Computed values

Within DD-PBE0 on HSE06 geometries, the complex formed by Ga on the Zn site and N substituting for O (Ga_Zn–N_O) in IGZO (#10) (Ga and Zn ordered in rows, charge +1, spin 1/2, on the O site with 2 Ga and 2 Zn at a mean 2.03 Å, about Cs symmetry, nucleus: Zn with 4 O at 1.93 to 2.02 Å, 2.55 Å from the atom with the most spin) is found to have a ⁶⁷Zn quadrupolar coupling constant CQ of 8.52 MHz and a Voronoi atomic spin population ρ of 0.015 electrons.

Mg on Zn's site next to a vacancy of Zn in wurtzite ZnO (P63mc) (charge 0, spin 1, about C1 symmetry, nucleus: Zn with 4 O at 1.94 to 2.00 Å, 3.97 Å from the atom with the most spin) was studied in HSE06 hybrid DFT, where its ⁶⁷Zn quadrupolar coupling constant CQ equals 16.7 MHz, its asymmetry parameter η equals 0.33, its Voronoi atomic spin population ρ equals 0.006 electrons, its net s-electron spin within the atom's projector augmented-wave sphere equals -0.005 electrons, its p-projected spin magnetization within the atom's PAW sphere equals -0.006 electrons and its d-projected spin magnetization within the atom's PAW sphere equals 0.017 electrons.